DFT results

## tetragonal AlBaIn2Mn (#123)
optB86b-vdW+U results
volume: 24.7 Å³ per atom